{"formula": "CaBi2O6", "sg": "P-31m", "case": "(10-11) surface, ending in O over O and Bi, from the bulk band edges", "xc": "r2SCAN meta-GGA", "E_vac − E_CBM [eV]": 6.11}
{"formula": "tetragonal SnBe2SiP4(101) surface", "sg": "I-4", "case": "Be-terminated, with P and Sn beneath, from the bulk band edges", "xc": "HSE06 hybrid DFT", "E_vac − E_CBM [eV]": 3.95}
{"formula": "trigonal Al4Ga2O9(0001) surface", "sg": "P-3c1", "case": "Ga-terminated, with 3 O beneath, from the bulk band edges", "xc": "HSE06 hybrid DFT", "E_vac − E_CBM [eV]": 0.73}
{"formula": "rhombohedral Ni5Sr6O15(10-11) surface", "sg": "R32", "case": "O-terminated, with O and SrNi beneath, from the bulk band edges", "xc": "r2SCAN+U", "E_vac − E_CBM [eV]": 3.64}
{"formula": "Sr3(AsO4)2", "sg": "R-3m", "case": "(01-12) surface, ending in O over Sr, O and As, from the bulk band edges", "xc": "HSE06 hybrid DFT", "E_vac − E_CBM [eV]": 1.41}
{"formula": "orthorhombic SnS(001) surface", "sg": "Cmcm", "case": "terminated by half a layer of SnS, with SnS beneath, from the bulk band edges", "xc": "r2SCAN+rVV10", "E_vac − E_CBM [eV]": 4.38, "lab value": "SnS (Pnma): electron affinity 3.65 eV (single crystal, 300 K, XPS and IPES)"}
{"formula": "paraelectric hexagonal YMnO3", "sg": "P63/mmc", "case": "(10-11) surface, ending in half a plane of Y over 2 O, from the bulk band edges", "xc": "r2SCAN+U", "E_vac − E_CBM [eV]": 2.83}
{"formula": "tetragonal ZnCd3Te4(102) surface", "sg": "I-42m", "case": "Te-terminated, with Cd3ZnTe2 beneath, from the bulk band edges", "xc": "r2SCAN+rVV10", "E_vac − E_CBM [eV]": 4.19}
{"formula": "spinel Sc2MgSe4(110) surface", "case": "terminated by half a layer of Se, with half a layer of Sc, half a layer of Se and MgScSe2 beneath, from the bulk band edges", "xc": "HSE06 hybrid DFT", "E_vac − E_CBM [eV]": 4.41}
{"formula": "orthorhombic TaBa2O5(100) surface", "sg": "Pnma", "case": "BaO2-terminated, with O, Ta and Ba beneath, from the bulk band edges", "xc": "HSE06 hybrid DFT", "E_vac − E_CBM [eV]": 4.20}
{"formula": "sulvanite Cu3NbTe4", "sg": "P-43m", "case": "(110) surface, ending in half a plane of Cu2Te2 over CuNbTe2, from the bulk band edges", "xc": "HSE06 hybrid DFT", "E_vac − E_CBM [eV]": 3.36}
{"formula": "CaAl2O4", "sg": "P21/c", "case": "(001) surface, ending in 2 O over O, from the bulk band edges", "xc": "r2SCAN meta-GGA", "E_vac − E_CBM [eV]": 2.37}